Computed values

We ran LDA on Ga5Te3S2 [I4/mmm] and found that its density of states within about 0.2 eV of the Fermi level is 0.354 states/eV per atom. When Mo2P [I41/amd] is calculated with revPBE, the density of states within about 0.2 eV of the Fermi level is 1.375 states/eV per atom.